DFT results

crystal; space group; functional; result
LiNd₂O₃H; No. 71; DFT-r2SCAN; largest spin moment on one atom 2.907 μB
Y₂PdAu₃Al₄; No. 115; DFT-r2SCAN; density of states within about 0.4 eV of the Fermi level 0.441 states/eV per atom